Simulation summary

1. Ba2CaCu2HgO6 (Hg1212), (103) face, terminated by a half layer of CaHg over CuO: r2SCAN moment within spheres of topmost atoms (Cu) 0.35 μB
2. NiPt2(001) (No. 139), terminated by Pt over Ni: r2SCAN moment within spheres of topmost atoms (Pt) 0.37 μB, moment within spheres of topmost atoms (Ni) 1.13 μB
3. AuCuF5(010) (No. 2), terminated by a half layer of Au over F: r2SCAN moment within spheres of topmost atoms (Cu) 0.75 μB
4. Mo2Ni3O11Se(010) (No. 2), terminated by a half layer of O over Se: r2SCAN+U moment within spheres of topmost atoms (Ni) 1.67 μB
5. Sr2CuTeO6 (I4/m), (100) surface, ending in 2 O over Sr2CuTeO2: r2SCAN moment within spheres of topmost atoms (Cu) 0.47 μB
6. CrSbSe3(100) (No. 62), terminated by Sb over Se, Se, Cr and 2 Se: r2SCAN+rVV10 moment within spheres of topmost atoms (Cr) 2.92 μB
7. LuV2O6 (P-1), (100) surface, ending in O over O and V: r2SCAN+U moment within spheres of topmost atoms (V) 0.72 μB
8. Br2Cl2CuRb2(110) (No. 64), terminated by Cl over Br: r2SCAN+rVV10 moment within spheres of topmost atoms (Cu) 0.55 μB
9. ordered Hf0.5Ti0.5F3(01-12) (No. 166), terminated by F over HfTiF4: r2SCAN+U moment within spheres of topmost atoms (Ti) 1.39 μB
10. Cr2O3 (R-3c), (10-11) surface, ending in O over Cr, O and Cr: r2SCAN+U moment within spheres of topmost atoms (Cr) 2.17 μB
11. C15 Co2Y(100), terminated by a half layer of Y over 2 Co: r2SCAN moment within spheres of topmost atoms (Y) 0.30 μB, moment within spheres of topmost atoms (Co) 1.63 μB
12. CoGaPr(101) (No. 62), terminated by Pr over Ga: r2SCAN (remark: 4f moments left out) moment within spheres of topmost atoms (Co) 1.55 μB
13. CoLa2O12Sr2W2(0001) (No. 166), terminated by Sr over 3 O: r2SCAN+U moment within spheres of topmost atoms (Co) 2.59 μB
14. half-Heusler MnNiSb(110), terminated by MnNiSb over MnNiSb: r2SCAN moment within spheres of topmost atoms (Mn) 4.03 μB
15. Ca3MnN3(010) (No. 63), terminated by Ca over 2 Ca: r2SCAN (remark: The ionisation energy lies outside the usual range, so it may be wrong) moment within spheres of topmost atoms (Mn) 1.62 μB
16. Gd3OZn(110) (No. 221), terminated by a half layer of Gd over GdZnO: r2SCAN moment within spheres of topmost atoms (Gd) 7.06 μB
17. Co2VSn (Fm-3m), (100) surface, ending in half a plane of Co over VSn: r2SCAN moment within spheres of topmost atoms (Co) 0.77 μB, moment within spheres of topmost atoms (V) 1.02 μB
18. CoNi5(100) (No. 12), terminated by 2 Ni over CoNi: r2SCAN moment within spheres of topmost atoms (Ni) 0.85 μB, moment within spheres of topmost atoms (Co) 2.03 μB
19. Gd2Au2Sn (P4/mbm), (201) surface, ending in Au over Gd: r2SCAN moment within spheres of topmost atoms (Gd) 7.12 μB
20. K2NiO2(101) (No. 139), terminated by K over O: r2SCAN+U moment within spheres of topmost atoms (Ni) 1.37 μB
21. CoPd7(101) (No. 139), terminated by a half layer of Co over Pd: r2SCAN moment within spheres of topmost atoms (Co) 2.36 μB, moment within spheres of topmost atoms (Pd) 0.27 μB
22. beta-BaO14P4V2(001), terminated by O over PO: r2SCAN+U moment within spheres of topmost atoms (V) 1.54 μB
23. AuCrTe4(10-1) (No. 10), terminated by a half layer of Au over Te: r2SCAN+rVV10 moment within spheres of topmost atoms (Cr) 3.10 μB
24. O19Ru4Sr7(100) (No. 12), terminated by 2 O over SrO: r2SCAN moment within spheres of topmost atoms (Ru) 0.60 μB